Crystal, Symmetry, Method, Remark, Result
Sr2ZrTiO6, C2/m, rigid-ion Morse (force field), without LO-TO splitting, highest optical phonon frequency at Γ 914 1/cm
Fe3GaTl2, "P4/mmm, #123", MACE-MPA-0 (machine-learned potential), -, frequency of the lowest Γ-point optical mode (negative values denote imaginary frequencies) 46.87 1/cm